DFT results

Q: What does LAK on r²SCAN geometries give for an O atom (bonded to 2 In and 2 Zn at 1.96 to 2.49 Å) in amorphous InGaZnO4 (defect-free, quenched sample 3) (remark: such values missed their lab check; a learned potential made the glass)?
A: The quadrupole coupling C_Q of ¹⁷O is 3.67 MHz.

Task: estimate the HSE06 on r²SCAN geometries result for an O atom (bonded to 3 In and 1 Zn; 2.99 Å from the defect) at an O vacancy (charge +2; the missing O was bonded to 2 In and 1 Ga; nearest metals In at 2.2 Å, Ga at 2.3 Å, In at 2.6 Å, In at 3.0 Å and Ga at 3.4 Å) in amorphous In-Ga-Zn oxide (In:Ga:Zn = 3:2:1) (remark: such values missed their lab check; a learned potential made the glass).
Answer: quadrupole coupling C_Q of ¹⁷O 3.12 MHz

Q: What does r2SCAN give for an O atom (bonded to 1 In, 2 Ga and 1 Zn; to 2 Ga and 1 Zn without the defect; 2.88 Å from the defect) at interstitial H (charge -1; as H on metal; nearest metals Ga at 1.6 Å, Zn at 2.1 Å, Zn at 3.0 Å, In at 3.2 Å and Zn at 3.3 Å) in amorphous In-Ga-Zn oxide (In:Ga:Zn = 1:1:2) (remark: such values missed their lab check; a learned potential made the glass; usually not the lowest form at this charge; includes a lasting rearrangement of the glass)?
A: The quadrupole coupling C_Q of ¹⁷O is 3.26 MHz and the field-gradient asymmetry η is 0.57.

Q: What does HSE06 on r²SCAN geometries give for an O atom (bonded to 1 In, 1 Ga and 2 Zn; 3.16 Å from the defect) at interstitial H (charge -1; as a hydroxyl; nearest metals Zn at 2.2 Å, In at 2.4 Å, In at 2.6 Å, In at 2.7 Å and Ga at 3.0 Å) in a-InGaZnO (In:Ga:Zn = 3:1:2) (remark: such values missed their lab check; a learned potential made the glass; metals trap two of the electrons, and in HSE06 such forms are almost never as stable as charge +1)?
A: The quadrupole coupling C_Q of ¹⁷O is 1.94 MHz.

Task: estimate the LAK on r²SCAN geometries result for an O atom (bonded to 3 Ga; 2.82 Å from the defect) at an O vacancy holding one H (charge +1; as H on metal; the missing O was bonded to 1 In and 2 Ga; nearest metals Ga at 1.9 Å, Ga at 2.0 Å, In at 2.3 Å, In at 3.3 Å and Ga at 3.5 Å) in amorphous In-Ga oxide (In:Ga = 1:2) (remark: such values missed their lab check; a learned potential made the glass).
Answer: quadrupole coupling C_Q of ¹⁷O 5.82 MHz

Q: What does HSE06 on r²SCAN geometries give for an O atom (bonded to 3 Ga; 3.53 Å from the defect) at interstitial H (charge +1; as a hydroxyl; nearest metals Ga at 2.4 Å, Ga at 2.6 Å, In at 2.6 Å, Ga at 2.8 Å and Ga at 2.9 Å) in a-InGaZnO (In:Ga:Zn = 1:4:1) (remark: such values missed their lab check; a learned potential made the glass; includes a lasting rearrangement of the glass)?
A: The quadrupole coupling C_Q of ¹⁷O is 6.72 MHz.

Q: What does HSE06 on r²SCAN geometries give for an O atom (of a hydroxyl; neighbours Zn at 1.97 Å (which has 4 O), Ga at 2.18 Å (5 O), In at 2.26 Å (6 O); H at 1.009 Å; 1.01 Å from the defect) at interstitial H (charge -1; as a hydroxyl; nearest metals Ga at 2.4 Å, Zn at 2.5 Å, Zn at 2.5 Å, In at 2.5 Å and Zn at 2.6 Å) in a-InGaZnO (In:Ga:Zn = 2:1:3) (remark: such values missed their lab check; a learned potential made the glass; it may ionize in a larger cell; metals trap two of the electrons, and in HSE06 such forms are almost never as stable as charge +1; includes a lasting rearrangement of the glass)?
A: The quadrupole coupling C_Q of ¹⁷O is -3.58 MHz and the field-gradient asymmetry η is 0.65.

Q: What does LAK on r²SCAN geometries give for an O atom (bonded to 3 Ga at 1.89 to 1.98 Å) in amorphous In-Ga-Zn oxide (In:Ga:Zn = 1:2:1) (defect-free, quenched sample 3) (remark: such values missed their lab check; a learned potential made the glass)?
A: The quadrupole coupling C_Q of ¹⁷O is 4.22 MHz.

Q: What does r²SCAN with semicore states give for an O atom (bonded to 1 In and 3 Zn at 1.96 to 2.24 Å) in a-InGaZnO (In:Ga:Zn = 1:1:4) (defect-free, quenched sample 3) (remark: such values missed their lab check; a learned potential made the glass)?
A: The quadrupole coupling C_Q of ¹⁷O is -2.15 MHz.

Q: What does LAK on r²SCAN geometries give for an O atom (bonded to 1 In and 2 Ga; 1.32 Å from the defect) at interstitial H (charge -1; as a hydroxyl; nearest metals Ga at 2.5 Å, Ga at 2.5 Å, In at 2.5 Å, In at 2.6 Å and In at 2.7 Å) in a-In-Ga-O (cation ratio In:Ga = 3:1) (remark: such values missed their lab check; a learned potential made the glass; metals trap two of the electrons, and in HSE06 such forms are almost never as stable as charge +1)?
A: The quadrupole coupling C_Q of ¹⁷O is -3.13 MHz.

Task: estimate the r²SCAN with semicore states result for an O atom (bonded to 1 In and 3 Ga at 1.90 to 2.29 Å) in a-InGaZnO (In:Ga:Zn = 2:2:1) (defect-free, quenched sample 5) (remark: such values missed their lab check; a learned potential made the glass).
Answer: quadrupole coupling C_Q of ¹⁷O -1.51 MHz

Q: What does r²SCAN with semicore states give for an O atom (bonded to 2 In and 2 Zn at 1.92 to 2.21 Å) in a-InGaZnO (In:Ga:Zn = 5:1:3) (defect-free, quenched sample 1) (remark: such values missed their lab check; a learned potential made the glass)?
A: The quadrupole coupling C_Q of ¹⁷O is 1.16 MHz.

Q: What does LAK on r²SCAN geometries give for an O atom (bonded to 1 Ga and 3 Zn; 3.55 Å from the defect) at an O vacancy (charge +2; the missing O was bonded to 1 In and 3 Zn; nearest metals Zn at 2.2 Å, In at 2.4 Å, Zn at 2.8 Å, Ga at 3.0 Å and Zn at 3.0 Å) in a-InGaZnO (In:Ga:Zn = 1:3:6) (remark: such values missed their lab check; a learned potential made the glass)?
A: The quadrupole coupling C_Q of ¹⁷O is 2.09 MHz.

Q: What does HSE06 on r²SCAN geometries give for an O atom (bonded to 2 In and 1 Ga; 2.87 Å from the defect) at interstitial H (charge +1; as a hydroxyl; nearest metals Zn at 2.3 Å, Zn at 2.4 Å, Zn at 2.8 Å, In at 2.9 Å and Zn at 2.9 Å) in amorphous In-Ga-Zn oxide (In:Ga:Zn = 4:2:3) (remark: such values missed their lab check; a learned potential made the glass)?
A: The quadrupole coupling C_Q of ¹⁷O is 4.29 MHz.

Task: estimate the HSE06 on r²SCAN geometries result for an O atom (neighbours Ga at 1.81 Å (which has 4 O), In at 2.08 Å (5 O), In at 2.20 Å (6 O); 2.58 Å from the defect) at interstitial H (charge -1; as H on metal; nearest metals In at 1.8 Å, Ga at 2.7 Å, In at 2.8 Å, Ga at 2.9 Å and Ga at 3.1 Å) in a-In-Ga-O (cation ratio In:Ga = 1:1) (remark: such values missed their lab check; a learned potential made the glass; usually not the lowest form at this charge).
Answer: quadrupole coupling C_Q of ¹⁷O 4.93 MHz and field-gradient asymmetry η 0.14

Task: estimate the r2SCAN result for an O atom (bonded to 2 In and 1 Zn at 1.99 to 2.09 Å) in a-InGaZnO (In:Ga:Zn = 4:1:1) (defect-free, quenched sample 3) (remark: such values missed their lab check; a learned potential made the glass).
Answer: quadrupole coupling C_Q of ¹⁷O 5.57 MHz and field-gradient asymmetry η 0.33

Q: What does HSE06 on r²SCAN geometries give for an O atom (bonded to 1 In and 2 Zn at 1.90 to 2.11 Å) in a-In-Zn-O (cation ratio In:Zn = 1:1) (defect-free, quenched sample 3) (remark: such values missed their lab check; a learned potential made the glass)?
A: The quadrupole coupling C_Q of ¹⁷O is 2.26 MHz.

Q: What does LAK on r²SCAN geometries give for an O atom (bonded to 2 Ga and 1 Zn; 2.90 Å from the defect) at an O vacancy (charge +2; the missing O was bonded to 3 Ga; nearest metals Ga at 2.3 Å, Ga at 2.3 Å, Ga at 2.6 Å, Ga at 2.8 Å and Ga at 3.5 Å) in amorphous Ga-Zn oxide (Ga:Zn = 5:1) (remark: such values missed their lab check; a learned potential made the glass)?
A: The quadrupole coupling C_Q of ¹⁷O is -3.42 MHz.

Task: estimate the r2SCAN result for an O atom (bonded to 3 In and 1 Zn; 2.80 Å from the defect) at an O vacancy holding one H (charge +1; as H on metal; the missing O was bonded to 4 In; nearest metals In at 1.9 Å, In at 2.2 Å, In at 2.5 Å, Zn at 2.9 Å and In at 2.9 Å) in a-In-Zn-O (cation ratio In:Zn = 1:2) (remark: such values missed their lab check; a learned potential made the glass).
Answer: quadrupole coupling C_Q of ¹⁷O -3.49 MHz and field-gradient asymmetry η 0.32

Task: estimate the LAK on r²SCAN geometries result for an O atom (bonded to 3 In and 1 Zn; 3.80 Å from the defect) at interstitial H (charge +1; as a hydroxyl; nearest metals Zn at 2.2 Å, Ga at 2.4 Å, Zn at 2.4 Å, In at 2.6 Å and In at 2.8 Å) in a-InGaZnO (In:Ga:Zn = 2:1:1) (remark: such values missed their lab check; a learned potential made the glass).
Answer: quadrupole coupling C_Q of ¹⁷O -3.86 MHz

Task: estimate the r2SCAN result for an O atom (bonded to 1 In and 3 Zn; 2.87 Å from the defect) at an O vacancy (charge 0; the missing O was bonded to 1 In and 3 Zn; nearest metals Zn at 1.6 Å, Zn at 1.7 Å, In at 2.2 Å, Zn at 2.6 Å and Zn at 3.1 Å) in a-In-Zn-O (cation ratio In:Zn = 1:5) (remark: such values missed their lab check; a learned potential made the glass; the sign means little, as η is near 1).
Answer: quadrupole coupling C_Q of ¹⁷O 2.77 MHz and field-gradient asymmetry η 0.93

Q: What does LAK on r²SCAN geometries give for an O atom (bonded to 3 In and 1 Zn; 2.63 Å from the defect) at an O vacancy holding two H (charge +2; as one H on metal and a hydroxyl; the missing O was bonded to 4 In and 1 Zn; nearest metals Zn at 2.0 Å, In at 2.3 Å, In at 2.6 Å, In at 2.7 Å and In at 2.8 Å) in a-In-Zn-O (cation ratio In:Zn = 5:1) (remark: such values missed their lab check; a learned potential made the glass)?
A: The quadrupole coupling C_Q of ¹⁷O is -1.76 MHz.

Task: estimate the HSE06 on r²SCAN geometries result for an O atom (bonded to 2 Ga and 1 Zn; 2.93 Å from the defect) at an O vacancy (charge 0; the missing O was bonded to 2 Ga and 2 Zn; nearest metals Ga at 1.4 Å, Ga at 1.6 Å, Zn at 2.3 Å, Zn at 2.8 Å and Zn at 2.9 Å) in a-Ga-Zn-O (cation ratio Ga:Zn = 1:1) (remark: such values missed their lab check; a learned potential made the glass).
Answer: quadrupole coupling C_Q of ¹⁷O 5.86 MHz